DFT results

film of a-Al0.5Y0.5O0.91N0.39 on 4H-SiC by r2SCAN (remark: a learned potential made the glass) → gate dielectric density 4.11 g cm⁻³, optical permittivity of the dielectric 3.88
Mg4Zn4TeS7 (space group P-4m2) by r2SCAN → volumetric mass density 3.33 g cm⁻³, cohesive energy 3.47 eV/atom
NaBr (110)/PtS (101) by r²SCAN+rVV10 → work of separation per unit area 0.541 J/m², d_min (film–substrate) 2.52 Å, interface dipole Δ -1.50 eV
KH (100)/cubic CdS (110) by r²SCAN+rVV10 → work of separation per unit area 0.729 J/m², d_min (film–substrate) 1.87 Å, interface dipole Δ -3.52 eV
PbS (100)/PdSe2 (001) by r²SCAN+rVV10 → work of separation per unit area 0.455 J/m², d_min (film–substrate) 3.35 Å, interface dipole Δ -0.414 eV
DyCl3 (001)/Li3TaO4 (001) by r²SCAN+rVV10 → work of separation per unit area 0.203 J/m², d_min (film–substrate) 2.94 Å, interface dipole Δ -0.268 eV
NiSb (10-10)/NaCl (100) by r²SCAN+rVV10 → d_min (film–substrate) 3.33 Å, interface dipole Δ 0.160 eV
2D heterostructure WSSe/MoSe2 by r²SCAN+rVV10 with HSE06 band edges (remark: this method failed a lab check: barrier for holes) → valence band offset of MoSe2 with respect to WSSe -0.383 eV
In0.75Al0.25As/In0.375Al0.4375Ga0.1875As0.75Sb0.25 interface, pseudomorphic on In0.75Al0.25As(001) by HSE06 + spin-orbit coupling → conduction band offset of In0.375Al0.4375Ga0.1875As0.75Sb0.25 with respect to In0.75Al0.25As 0.328 eV, valence band offset of In0.75Al0.25As with respect to In0.375Al0.4375Ga0.1875As0.75Sb0.25 -0.181 eV, calculated bandgap of In0.75Al0.25As 0.851 eV, calculated bandgap of In0.375Al0.4375Ga0.1875As0.75Sb0.25 0.998 eV
RbI (100)/K2Se (110) junction by r²SCAN+rVV10 with HSE06 band edges → valence band offset of RbI with respect to K2Se -1.25 eV, conduction band offset of RbI with respect to K2Se 0.392 eV
In0.625Ga0.375Sb/In0.375Al0.625As0.5Sb0.5 interface, pseudomorphic on In0.25Al0.75Sb(001) by HSE06 + spin-orbit coupling → conduction band offset of In0.375Al0.625As0.5Sb0.5 with respect to In0.625Ga0.375Sb 0.312 eV, valence band offset of In0.625Ga0.375Sb with respect to In0.375Al0.625As0.5Sb0.5 0.447 eV, calculated bandgap of In0.625Ga0.375Sb 0.177 eV, calculated bandgap of In0.375Al0.625As0.5Sb0.5 0.937 eV
Ti2GaC (0001) on CaSb2O6 (10-11) by r²SCAN+rVV10 with HSE06 band edges (remark: this method failed a lab check: a barrier's change between two metals on one substrate) → electron Schottky barrier 0.628 eV, hole Schottky barrier 4.18 eV
film of a-La0.6Zr0.4O1.24N0.31 on 4H-SiC by r²SCAN with hybrid band edges (remark: a learned potential made the glass; this method failed a lab check: barrier for electrons) → conduction band offset of La0.6Zr0.4O1.24N0.31 with respect to 4H-SiC 0.271 eV
rhombohedral Co11Sc4Ta2W2 (space group R-3m, No. 166) by r2SCAN → maximum local moment m_max 1.60 μ_B, magnetization 0.00 T, magnitude of the spin polarization at the Fermi level 0.00 %, magnetic energy difference ΔE = E_other − E_FM (lowest-energy other order) -9 meV per magnetic atom
amorphous SiO2/HfO2 with an oxide layer of 75% Ba and 25% Rb by r2SCAN (remark: a learned potential made the glass) → change in thickness on adding the layer 3.08 Å, energy per cation relative to the crystalline oxide -1.54 eV
LaB6 (111) on Se (10-10) by r²SCAN+rVV10 with HSE06 band edges (remark: this method failed a lab check: a barrier's change between two metals on one substrate) → electron Schottky barrier 1.33 eV, hole Schottky barrier 0.243 eV
CoSi2 contact on In2AsP (110) by r²SCAN with HSE06 band edges (remark: this method failed a lab check: a barrier's change between two contacts on one III–V crystal; this method failed a lab check: a barrier's change between two nitrides or other such compounds on Si or Ge) → electron Schottky barrier -0.180 eV, hole Schottky barrier 0.931 eV
tetragonal CoSi2V5 (space group P-4m2, No. 115) by r2SCAN → total magnetic moment per atom 0.00 μB/atom
I41/amd YSi2(001) on Fm-3m MgO(100) by r²SCAN+rVV10 → d_min (film–substrate) 1.80 Å, interface dipole Δ 1.39 eV
SrGe contact on Ge (111) by r²SCAN with HSE06 band edges → electron Schottky barrier 0.744 eV, hole Schottky barrier -0.0913 eV
Y3GaO6 (110)/Te2O5 (001) by r²SCAN+rVV10 → work of separation per unit area 1.41 J/m², d_min (film–substrate) 2.04 Å, interface dipole Δ -1.67 eV
PbO in bilayer form by r²SCAN+rVV10 (remark: this method failed a lab check: normal stiffness) → interfacial normal stiffness 44.7 GPa/nm
orthorhombic B5BeZr3 (space group Cmcm, No. 63) by r2SCAN → shear modulus G 217 GPa, Young's modulus 491 GPa
Al (100) on SrMg2Sb2 (10-11) by r²SCAN+rVV10 with HSE06 band edges (remark: this method failed a lab check: a barrier's change between two metals on one substrate) → electron Schottky barrier 0.824 eV, hole Schottky barrier 0.471 eV